DFT results

harmonic transition-state theory on r2SCAN+rVV10//rev-vdW-DF2 gives Rh(hfac)(CO)2* → Rh(hfac)(CO)* + CO* on Rh(111) with 7.6 O atoms nm⁻² preadsorbed (1.57 nm² cell, hfac: hexafluoroacetylacetonate) (remark: the same calculation in rev-vdW-DF2 missed its lab check on clean surfaces' barriers; the layer rearranges into a higher form than its reference, and a lower one may exist; the layer has a lower arrangement that the search missed; the search may have missed a lower arrangement of the layer; the slab's lower magnetic state isn't used; may be too fast, as any rise to the separated fragments isn't counted) a log10(k_1/s⁻¹), forward step, T = 200 °C of 8.4, a log10(k_1/s⁻¹), forward step, T = 300 °C of 9.2 and a log10(k_1/s⁻¹), forward step, T = 400 °C of 9.8.
harmonic transition-state theory on optB88-vdW//rev-vdW-DF2 gives MoCl5* + H* → MoCl4* + HCl* on Mo(321) predosed to 10.8 H per nm² (1.11 nm² cell) (remark: the same calculation in rev-vdW-DF2 missed its lab check on clean surfaces' barriers; it may split as it lands; the barrier may be far too high, as the path may not begin at the reactant's lowest pose; the layer rearranges into a higher form than its reference, and a lower one may exist; the path's real top is probably higher; only an estimate, as no saddle converged; may be too fast, as any rise to the separated fragments isn't counted) a log10(k_f/s⁻¹) at 200 °C, per site at unit coverages of -5.3, a log10(k_f/s⁻¹) at 300 °C, per site at unit coverages of -1.5 and a log10(k_f/s⁻¹) at 400 °C, per site at unit coverages of 1.2.